Computed values

According to r2SCAN+rVV10, InMe3 adsorbed on fluorinated α-Al2O3(0001), with 15.3 bridging F per nm² (coverage 0.73 per nm², intact) has a shortest nonbonded distance from In of the adsorbed species to F of the substrate surface of 3.36 Å.